Ge₃Si (No. 156) (-0.5% uniaxial strain along [0001]) was studied in GGA-PBEsol, where its strain energy equals 0.324 meV atom⁻¹ and its uniaxial stress (tension positive) equals -0.841 GPa. Within GGA-PBE, KZnP (P63/mmc) (+1% biaxial strain in the (0001) plane) is found to have a min. optical phonon freq. at Γ (imag. as negative) of 55.68 1/cm. CdHgW2O8 (P2) was studied in GGA-PBE, where its harmonic mean of the directional hole effective masses equals 1.113 mₑ. Within HSE03, MgGeO₂ (No. 129) is found to have a calculated energy gap of 1.87 eV.